| crystal | space group | system | functional | net magnetic moment [μB per atom] |
|---|---|---|---|---|
| monoclinic WV2O6 | C2 | spins ferromagnetic | PBEsol | 0.44 |
| trigonal Co8NiPt | P3m1 | - | PBEsol | 1.40 |